Calculated properties

| Compound | Case | Functional | Remark | Result |
|---|---|---|---|---|
| amorphous indium gallium zinc oxide with an atomic ratio of In:Ga:Zn = 2:1:2 | O atom (neighbours Ga at 1.95 Å (which has 5 O), Zn at 1.96 Å (4 O), Zn at 2.00 Å (4 O), In at 2.10 Å (4 O)), no defects, quench #7 | r2SCAN ΔSCF | not checked against measurements; a learned potential made the glass | O 1s chemical shift in binding energy, referenced to the average of all O sites in the defect-free film 0.58 eV |
| gallium zinc oxide (amorphous, 1 Ga per 1 Zn) | O atom (neighbours Ga at 1.87 Å (which has 4 O), Ga at 1.87 Å (4 O), Zn at 2.04 Å (4 O), Zn at 2.41 Å (4 O); 3.22 Å from the defect) at an O vacancy holding one H (charge -1; as H on metal; the missing O was bonded to 1 Ga and 2 Zn; nearest metals Zn at 1.5 Å, Zn at 2.1 Å, Ga at 2.7 Å, Ga at 2.9 Å and Ga at 3.4 Å) | HSE06 ΔSCF on r2SCAN geometries | not checked against measurements; a learned potential made the glass; metals trap two of the electrons; without the cell's charged background, about 0.2 eV higher per unit of positive charge | O 1s chemical shift in binding energy, referenced to the average of all O sites in the defect-free film 0.30 eV |
| amorphous In-Zn oxide (In:Zn = 1:5) | O atom (neighbours Zn at 1.95 Å (which has 4 O), Zn at 2.02 Å (5 O), Zn at 2.06 Å (5 O), In at 2.29 Å (4 O); 2.26 Å from the defect) at an O vacancy with one H 4.0 Å away (charge -1; as H on metal; the missing O was bonded to 4 Zn; the metals nearest to the vacant site are In at 1.9 Å, Zn at 2.0 Å, Zn at 2.0 Å, Zn at 2.0 Å and In at 3.2 Å) | r2SCAN ΔSCF | not checked against measurements; a learned potential made the glass; it may ionize in a larger cell; metals trap two of the electrons, and in HSE06 such forms are almost never as stable as charge +1; without the cell's charged background, about 0.2 eV higher per unit of positive charge | O 1s chemical shift in binding energy, referenced to the average of all O sites in the defect-free film -0.77 eV |
| baddeleyite-type HfO2 | complex of the fluorine interstitial and calcium substituting for hafnium, charge -3, atom: O with 3 Hf at 1.98 to 2.87 Å, 1 Ca at 2.32 Å, 1 F at 2.37 Å and 1 O at 2.41 Å, 2.3 Å from the defect | PBEsol ΔSCF on r2SCAN geometries | such values missed their lab check | ΔE_B(O 1s) relative to the same site in the perfect lattice -1.43 eV; O 1s BE shift referenced to the mean over O sites in the pristine host -1.66 eV |
| monoclinic Ga2O3 | complex of indium substituting for gallium and indium substituting for gallium, charge 0, on the Ga site with 6 O at 1.94 to 2.07 Å, atom: O with 2 Ga at 1.86 to 2.06 Å and 2 In at 2.16 to 2.20 Å, 2.2 Å from the defect | HSE06 ΔSCF on r2SCAN geometries | such values missed their lab check | ΔE_B(O 1s) relative to the same site in the perfect lattice -0.09 eV; O 1s BE shift referenced to the mean over O sites in the pristine host 0.01 eV |
| amorphous In-Zn oxide (In:Zn = 2:1) | O atom (of a hydroxyl; neighbours Zn at 1.91 Å (which has 4 O), In at 2.30 Å (6 O); H at 0.976 Å; 0.98 Å from the defect) at interstitial H (charge +1; as a hydroxyl; nearest metals Zn at 2.4 Å, In at 2.6 Å, In at 2.8 Å, In at 2.9 Å and In at 3.0 Å) | r2SCAN ΔSCF | a learned potential made the glass; the structure isn't a minimum in HSE06; without the cell's charged background, about 0.2 eV higher per unit of positive charge | O 1s chemical shift in binding energy, referenced to the average of all O sites in the defect-free film 1.27 eV |
| amorphous indium gallium zinc oxide with an atomic ratio of In:Ga:Zn = 3:1:1 | O atom (of a hydroxyl; neighbours Zn at 1.94 Å (which has 4 O), In at 2.29 Å (5 O), In at 2.33 Å (6 O); H at 0.969 Å; 0.97 Å from the defect) at interstitial H (charge +1; as a hydroxyl; nearest metals Zn at 2.3 Å, Zn at 2.5 Å, In at 2.6 Å, In at 2.8 Å and In at 2.8 Å) | r2SCAN ΔSCF | a learned potential made the glass; includes a lasting rearrangement of the glass; without the cell's charged background, about 0.2 eV higher per unit of positive charge | O 1s chemical shift in binding energy, referenced to the average of all O sites in the defect-free film 1.32 eV |
| amorphous indium gallium zinc oxide with an atomic ratio of In:Ga:Zn = 1:2:1 | O atom (of a hydroxyl; neighbours In at 2.15 Å (which has 6 O), In at 2.36 Å (6 O), In at 2.47 Å (6 O); H at 0.972 Å; 0.97 Å from the defect) at interstitial H (charge -1; as a hydroxyl; nearest metals In at 2.7 Å, In at 2.9 Å, Ga at 3.1 Å, Ga at 3.2 Å and In at 3.2 Å) | r2SCAN ΔSCF | a learned potential made the glass; metals trap two of the electrons, and in HSE06 such forms are almost never as stable as charge +1; includes a lasting rearrangement of the glass; without the cell's charged background, about 0.2 eV higher per unit of positive charge | O 1s chemical shift in binding energy, referenced to the average of all O sites in the defect-free film 1.05 eV |